compound & symmetry & theory & lowest q = 0 optical phonon frequency ν$_{opt}$ (minus sign if imaginary) [cm^-1] \\
\hline
Fe$_3$In & Fm-3m, cubic & r2SCAN & 176.0 \\